Computed values

rSCAN run on Hf₂NbBi in P4/mmm, same cell size and shape as Hf₂NbSb finished: N(E) within ~0.2 eV of EF = 0.564 states/eV per atom, Fermi velocity averaged over the Fermi surface = 4.740 10⁵ m/s
PBEsol run on KRb₃In₄Pb₂Sn₂ in I4mm finished: highest Γ-point phonon frequency of the simulation cell = 135.3 cm-1, Rb₂In₂PbSn–K₂In₂PbSn mixing energy (P4mm endmembers as reference) = 1.009 meV atom⁻¹
r2SCAN run on MnCo₄Pd in P2/m finished: N(E) within ~0.2 eV of EF = 0.625 states/eV per atom, degree of spin polarisation around EF = -55.54 %, maximum local spin moment = 3.786 μ_B
LDA run on InBSb₂ in R3m finished: N(E) within ~0.2 eV of EF = 0.316 states/eV per atom
r2SCAN run on Si₂Ge₃C in Imm2, at a pressure of 10 GPa finished: lowest optical phonon frequency at Γ (imaginary shown as negative) = 90.42 cm-1
PBEsol run on Sr₆AgN in C2/m finished: volume = 38.2 Å³ per atom
HSE06+D3(BJ) run on W₄Se₅STe₂ in P1 finished: volume = 19.8 Å³ per atom
LDA (VWN) run on TiGe₂O₆ in P-31m finished: electron band mass = 1.16 m_e
SG4 run on Zr3TaN in Pm-3m, on the lattice of Ti3TaN finished: computed band gap = 0.00 eV
PBEsol run on BaSr3Te4 in P4/mmm (remark: doubtful) finished: electron band mass = 0.35 m_e
r2SCAN run on Li₂CdSnBr₆ in R3 finished: volume = 27.7 Å³ per atom
PET-OMat-S (machine-learned potential) run on LaNi2Ga in R-3m finished: arithmetic mean of the Voigt and Reuss shear moduli = 31.58 GPa, aggregate Young's modulus Y (VRH) = 83.85 GPa, second-order elastic constant C11 = 158.5 GPa, second-order elastic constant C12 = 64.99 GPa, second-order elastic constant C13 = 49.82 GPa, second-order elastic constant C33 = 104.0 GPa
PBEsol run on Sc₂GaAl₂N₅ in R3m finished: formation enthalpy = -1.33 eV atom⁻¹
PBEsol run on KRb₃F₈ in Immm finished: volume = 18.0 Å³ per atom
PBEsol run on Mo3Ag2Cu3 in Amm2 finished: volume = 14.5 Å³ per atom
PET-OMAD-S (machine-learned potential) run on VNb2Mo5 in I4/mmm finished: formation enthalpy = -0.08 eV atom⁻¹
PET-MAD-S 1.6 (machine-learned potential) run on Sr3BiBr3 in Pm-3m finished: formation enthalpy = -2.05 eV atom⁻¹
PBEsol run on ScZr₂N₃ in P-3m1 finished: N(E) within ~0.2 eV of EF = 0.263 states/eV per atom, arithmetic mean of the Voigt and Reuss shear moduli = 167.9 GPa, aggregate Young's modulus Y (VRH) = 411.3 GPa, second-order elastic constant C12 = 133.6 GPa, second-order elastic constant C13 = 150.1 GPa, second-order elastic constant C33 = 444.2 GPa
OFR2 run on HfRhCo₄ in F-43m finished: magnetic moment per atom = 1.08 μB per atom
HSE06 run on TiGeO₄ in I-4m2, ε_biax = -2% in the (001) plane finished: computed Eg (direct) = 4.407 eV, strain energy per atom = 9.019 meV atom⁻¹, direction-averaged in-plane stress σip (positive for tension) = -6.691 GPa
r2SCAN run on Al₂Se₅ in I4/m, ε_biax = -0.5% in the (001) plane finished: lattice parameter along the a axis = 7.392 Å, unit cell dimension c = 6.412 Å, density = 4.255 g cm⁻³, average nearest-neighbor distance ⟨dNN⟩ = 2.453 Å, minimum distance from Al to its nearest neighbors = 2.416 Å, longest Al bond length in the first coordination shell = 2.416 Å
LDA run on NaAgZnSnS₄ in I-4 finished: incompressibility = 56 GPa
PET-OMAD-S+D3(BJ) (machine-learned potential) run on Al₃P₂Sb in P3m1, -2.4% [11-20] uniaxial strain finished: average κL at 300 K = 21.45 W/(m K), lattice thermal conductivity κ⊥ (normal to c) at 300 K = 25.67 W/(m K), lattice contribution to the c-axis thermal conductivity at 300 K = 13.00 W/(m K), isotropic average of the lattice thermal conductivity tensor at 300 K in the absence of isotopic disorder = 21.62 W/(m K)
r2SCAN+D3(BJ) run on Pt₃SSe₅ in P3m1 finished: formation enthalpy = -0.45 eV atom⁻¹